Formula, System, Functional, Remark, Result
F-terminated amorphous HfO2 (6.7 F nm⁻²), "C atom (bonded to 2 C and N) of intact adsorbed aniline, surface coverage 0.84 nm⁻²", PBEsol ΔSCF on r²SCAN+rVV10 geometries, "its lab check passed, but had no case like this; one small patch, and a learned potential made the glass; the surface is metastable, as it has a lower form", "C 1s core-level binding energy (CLBE, from the surface's pre-adsorption vacuum level, aligned to one measured peak) 292.06 eV"
am-SiO2 with a surface concentration of 4.1 Si-CH3 moieties per nm², "C atom (in C6H10; bonded to 2 C, and to Si of the surface) of reacted 3-hexyne (turned into C7H13 (with CH3 from the slab, on Si)), surface coverage 0.69 nm⁻²", HSE06 ΔSCF on r²SCAN+rVV10 geometries, "its lab check passed, but had no case like this; one small patch, and a learned potential made the glass; other products may be lower", "C 1s core-level binding energy (CLBE, from the surface's pre-adsorption vacuum level, aligned to one measured peak) 288.65 eV"
O(2×1)/Mo(110) with threefold-hollow adsorption at θ_O = 0.5, "C atom (bonded to 2 H and 2 C; C-C 1.51 to 1.52 Å) of intact adsorbed BuSH, surface coverage 0.89 nm⁻²", r²SCAN ΔSCF on r²SCAN+rVV10 geometries, "its lab check passed, but had no case like this; at best metastable, as a reacted form is lower", binding energy Eb of the carbon 1s level with respect to the Fermi energy after calibration to one experimental line 284.74 eV
bare Ru(0001), "C atom (bonded to 2 H, C and Ru) of intact adsorbed RuCpEt(CO)2, coverage 0.99 per nm²", RPBE ΔSCF on r²SCAN+rVV10 geometries, "its lab check passed, but had no case like this; at best metastable, as a reacted form is lower", binding energy Eb of the carbon 1s level with respect to the Fermi energy after calibration to one experimental line 283.53 eV
hydroxyl-terminated α-Al2O3(0001) at a bridging OH coverage of 15.3 nm⁻², "C atom (in CH4AlO; bonded to 3 H and Al) of the adsorbed product of the step O-AlMe2* + H2O → O-AlMe(OH)* + CH4 (earlier: AlMe3 monomer binds at O-H and loses Me as CH4), surface coverage 0.73 nm⁻²", PBEsol ΔSCF on r²SCAN+rVV10 geometries, "its lab check passed, but had no case like this; the product may have lower forms", "C 1s core-level binding energy (CLBE, from the surface's pre-adsorption vacuum level, aligned to one measured peak) 287.43 eV"
"(NH2 + H)/Si(100)-(2×1) (one pair per dimer, all NH2 on one side of the row)", "C atom (bonded to H and 2 C; one of 3 alike) of intact adsorbed MgCp2, surface coverage 0.85 nm⁻²", r²SCAN ΔSCF on r²SCAN+rVV10 geometries, "its lab check passed, but had no case like this; partly dissociated, with a bond stretched by over 18%", "C 1s core-level binding energy (CLBE, from the surface's pre-adsorption vacuum level, aligned to one measured peak) 287.13 eV"
bare Ir(111) slab, "C atom (bonded to 3 H and N; one of 8 alike) of intact adsorbed Hf(NMe2)4, surface coverage 0.98 nm⁻²", r²SCAN ΔSCF on r²SCAN+rVV10 geometries, "its lab check passed, but had no case like this", binding energy Eb of the carbon 1s level with respect to the Fermi energy after calibration to one experimental line 284.61 eV
clean RuAl(110) surface, "C atom (in CH3; bonded to 3 H, and to Al and 2 Ru of the surface) of reacted GaMe3 (split into CH3Ga (on Ru), CH3 (on Ru) and CH3 (on Al and Ru)), surface coverage 1.00 nm⁻²", PBEsol ΔSCF on r²SCAN+rVV10 geometries, "its lab check passed, but had no case like this; other products may be lower", binding energy Eb of the carbon 1s level with respect to the Fermi energy after calibration to one experimental line 284.27 eV
clean β-Si3N4(0001) surface, "C atom (in C4H11NSi; bonded to 2 H and Si, and to Si of the surface) of reacted SiMe3(NMe2) (split into C4H11NSi (on N and Si), H (on N) and CH3 (on Si)), surface coverage 0.67 nm⁻²", r²SCAN ΔSCF on r²SCAN+rVV10 geometries, "its lab check passed, but had no case like this; the surface is metastable, as it has a lower form; other products may be lower", "C 1s core-level binding energy (CLBE, from the surface's pre-adsorption vacuum level, aligned to one measured peak) 289.55 eV"